Simulation summary

## α-Si3N4, Cr in an interstitial position
r2SCAN with HSE06 band edges results
remark: a lower state may be missing
ZPL position for electron capture by a center of charge +2: 4.06 eV
relaxation energy for electron capture in charge state +2: 1.03 eV
mean phonon energy E_ph for capture of an electron by the +2 charge state: 64 meV
lower bound on the HR factor for electron capture at charge +2: 16.2
classical barrier height E_b for radiationless electron capture at defect charge +2: 2.22 eV
emission FWHM at room temperature for electron capture in charge state +2: 0.66 eV